With LAK on r2SCAN geometries, we obtain for a Zn atom (bonded to 4 O; 3.98 Å from the defect) at an O vacancy holding one H (charge -1; as H on metal; the missing O was bonded to 3 In; nearest metals In at 1.6 Å, In at 1.9 Å, In at 2.1 Å, Zn at 3.0 Å and Zn at 3.3 Å) in amorphous InGaZnO4 of low density (4.75 g/cm³) (remark: such values missed their lab check; a learned potential made the glass; it may ionize in a larger cell; metals trap two of the electrons, and in HSE06 such forms are almost never as stable as charge +1) a ⁶⁷Zn C_Q of 27.2 MHz. Calculations on a Zn atom (bonded to 5 O at 2.00 to 2.19 Å) in a-InGaZnO (In:Ga:Zn = 4:2:3) (sample 1, generated by quenching, no defect introduced) with LAK on r2SCAN geometries (remark: such values missed their lab check; a learned potential made the glass) yield a ⁶⁷Zn C_Q of 18.4 MHz. Calculations on a Zn atom (bonded to 4 O; 2.54 Å from the defect) at an O vacancy (charge +2; the missing O was bonded to 1 In and 3 Zn; nearest metals Zn at 1.9 Å, Zn at 2.1 Å, In at 2.2 Å, Zn at 2.5 Å and Zn at 3.6 Å) in amorphous In-Ga-Zn oxide (In:Ga:Zn = 1:1:4) with LAK on r2SCAN geometries (remark: such values missed their lab check; a learned potential made the glass) yield a ⁶⁷Zn C_Q of 29.2 MHz. With r2SCAN, we obtain for a Zn atom (bonded to 4 O at 1.91 to 2.34 Å) in amorphous In-Ga-Zn oxide (In:Ga:Zn = 5:1:6) (defect-free, quenched sample 2) (remark: such values missed their lab check; a learned potential made the glass) a ⁶⁷Zn C_Q of 31.4 MHz and an asymmetry η$_Q$ of the quadrupole coupling tensor of 0.57. Calculations on a Zn atom (bonded to 4 O; 2.45 Å from the defect) at interstitial H (charge +1; as a hydroxyl; nearest metals Zn at 2.4 Å, Zn at 2.6 Å, Zn at 2.6 Å, In at 2.7 Å and Zn at 2.8 Å) in amorphous ternary oxide containing indium and zinc in a mole ratio of 1 to 2 with r2SCAN (remark: such values missed their lab check; a learned potential made the glass; the sign means little, as η is near 1) yield a ⁶⁷Zn C_Q of -21.3 MHz and an asymmetry η$_Q$ of the quadrupole coupling tensor of 0.91. Calculations on a Zn atom (bonded to 4 O at 1.93 to 2.01 Å) in amorphous ternary oxide containing indium and zinc in a mole ratio of 1 to 1 (sample 3, generated by quenching, no defect introduced) with r2SCAN (remark: such values missed their lab check; a learned potential made the glass) yield a ⁶⁷Zn C_Q of -17.1 MHz and an asymmetry η$_Q$ of the quadrupole coupling tensor of 0.55. Calculations on a Zn atom (bonded to 4 O; 3.30 Å from the defect) at interstitial H (charge +1; as a hydroxyl; nearest metals In at 2.5 Å, Zn at 2.5 Å, Zn at 2.5 Å, Ga at 2.9 Å and In at 3.2 Å) in a-InGaZnO (In:Ga:Zn = 1:1:2) with HSE06 on r2SCAN geometries (remark: such values missed their lab check; a learned potential made the glass) yield a ⁶⁷Zn C_Q of 28.6 MHz. With LAK on r2SCAN geometries, we obtain for a Zn atom (bonded to 5 O at 2.01 to 2.20 Å) in amorphous ternary oxide containing indium and zinc in a mole ratio of 1 to 3 (sample 3, generated by quenching, no defect introduced) (remark: such values missed their lab check; a learned potential made the glass) a ⁶⁷Zn C_Q of 12.7 MHz. Calculations on a Zn atom (bonded to 4 O at 1.91 to 2.05 Å) (the higher in coupling of 2 such) in a-InGaZnO (In:Ga:Zn = 1:3:6) (sample 4, generated by quenching, no defect introduced) with r2SCAN with semicore states (remark: such values missed their lab check; a learned potential made the glass) yield a ⁶⁷Zn C_Q of 35.4 MHz. With HSE06 on r2SCAN geometries, we obtain for a Zn atom (bonded to 2 O and 1 H; to 3 O without the defect; 1.75 Å from the defect) at an O vacancy holding one H (charge -1; as H on metal; the missing O was bonded to 4 Zn; nearest metals Zn at 1.8 Å, Zn at 1.8 Å, Zn at 2.2 Å, Zn at 2.7 Å and Zn at 3.3 Å) in amorphous Ga-Zn oxide (Ga:Zn = 1:5) (remark: such values missed their lab check; a learned potential made the glass; metals trap two of the electrons, and in HSE06 such forms are almost never as stable as charge +1; the sign means little, as η is near 1) a ⁶⁷Zn C_Q of -46.1 MHz. Calculations on a Zn atom (bonded to 5 O at 1.98 to 2.18 Å) in a-InGaZnO (In:Ga:Zn = 2:2:1) (sample 8, generated by quenching, no defect introduced) with LAK on r2SCAN geometries (remark: such values missed their lab check; a learned potential made the glass) yield a ⁶⁷Zn C_Q of -22.4 MHz. With HSE06 on r2SCAN geometries, we obtain for a Zn atom (bonded to 4 O; 3.64 Å from the defect) at an O vacancy holding two H (charge 0; as two H on metals; the missing O was bonded to 3 In and 1 Ga; nearest metals Ga at 1.9 Å, In at 2.3 Å, In at 2.3 Å, In at 2.4 Å and In at 3.5 Å) in a-InGaZnO (In:Ga:Zn = 5:1:3) (remark: such values missed their lab check; a learned potential made the glass) a ⁶⁷Zn C_Q of 27.0 MHz.